Simulation summary

| compound | space group | theory | remark | result | expt. |
|---|---|---|---|---|---|
| Zn7ReO8(O2)4 | P1 | HSE06 | - | calculated Eg^dir 2.06 eV | - |
| Sn2Sb2Te5 | P-3m1 | HSE06 | - | calculated Eg^dir 0.26 eV | - |
| HgCdO2 | C2/m | HSE06 | - | calculated Eg^dir 1.96 eV | - |
| Rb5DyO4 | Pbca | HSE06 | 4f levels left out | calculated Eg^dir 3.14 eV | - |
| CuGa7As6Te2 | P-4m2 | HSE06 | - | calculated Eg^dir 0.85 eV | - |
| LiNiVO4 | P4122 | r²SCAN+U | - | calculated Eg^dir 2.77 eV | - |
| AgInGeSe4 | I-4 | HSE06 | - | calculated Eg^dir 1.91 eV; calculated band-gap energy (incl. SOC) 1.81 eV; density 5.38 g/cm3; energy relative to competing phases 5 meV per atom | AgInGeSe4 (tetragonal): band gap 1.58 eV |
| BiCuO2 | P21/m | HSE06 | - | calculated Eg^dir 2.17 eV; calculated band-gap energy (incl. SOC) 1.71 eV | - |
| (NH4)2NaInF6 | Fm-3m | HSE06 | - | calculated Eg^dir 7.73 eV | - |
| In2VTe4 | P-3m1 | r²SCAN+rVV10 | - | calculated Eg^dir 0.81 eV | - |
| Pb4SnTe5 | R-3m | HSE06 | - | calculated Eg^dir 0.92 eV | Pb0.8Sn0.2Te (alloy, Fm-3m): band gap 0.21 eV (300 K, p-type, near-surface region, from extrapolation of capacitance curve, electrolyte capacitance-voltage) |
| TmMn2O5 | Pbam | r²SCAN+U | 4f levels left out | calculated Eg^dir 1.75 eV | - |